We ran rVV10 on a sheet of Na2UI6 [R-3] (2 layers) and found that its ionization energy is 5.58 eV.
We ran PBEsol on the (100) face of Cu4Co3 [#107] (slab thickness = 3.7 Å) and found that its net magnetic moment μ is 0.75 μB/atom.
When Co substituting for Pd in CaPd2NiGa4 [R-3m] (1 in 8) is calculated with r2SCAN+rVV10, the substitution energy is 0.99 eV.
We ran PET-MAD-S 1.6 (machine-learned potential) on KTl2F7 [Cmmm] and found that its E_f is -2.27 eV atom⁻¹.